Computed values

CV2 (P-3m1) (+1.5% biaxial strain in the (0001) plane) was studied in MACE-MPA-0 (machine-learned potential), where its lowest optical phonon at the zone centre (negative if imaginary) equals 190.7 cm⁻¹.
Within r²SCAN, rocksalt InTe (under biaxial strain of +1% in the (001) plane, other dimensions fixed) is found to have a lowest optical phonon at the zone centre (negative if imaginary) of 70.69 cm⁻¹.
Ga<sub>2</sub>TeSe (R3m) (pressurized to 2 GPa) was studied in SevenNet-0+D3(BJ) (machine-learned potential), where its lowest optical phonon at the zone centre (negative if imaginary) equals 43.26 cm⁻¹.
Within GGA-PBEsol, geikielite (MgTiO<sub>3</sub>) (pressurized to 2.5 GPa) is found to have a lowest optical phonon at the zone centre (negative if imaginary) of 227.4 cm⁻¹.
Sr<sub>2</sub>ZrTiO<sub>6</sub> (Fm-3m) (in the unit cell of Ba<sub>2</sub>ZrTiO<sub>6</sub>) was studied in GGA-PBEsol, where its lowest optical phonon at the zone centre (negative if imaginary) equals -115.9 cm⁻¹, its mean electronic relative permittivity equals 5.406, its long-wavelength refractive index (mean over directions) equals 2.325 and its birefringence (extraordinary less ordinary index) equals 0.000.
LaCuOSe (P4/nmm) (ε<sub>biax</sub> = -0.5% in the (110) plane) was studied in GGA-PBEsol, where its lowest optical phonon at the zone centre (negative if imaginary) equals 55.88 cm⁻¹, its mean electronic relative permittivity equals 8.294 and its long-wavelength refractive index (mean over directions) equals 2.880.
A sheet of AuBr (+2% biaxial strain in its plane) was studied in GGA-PBEsol, where its lowest optical phonon at the zone centre (negative if imaginary) equals 32.03 cm⁻¹.
Within GGA-PBEsol, a sheet of WSeTe is found to have a lowest optical phonon at the zone centre (negative if imaginary) of 139.7 cm⁻¹.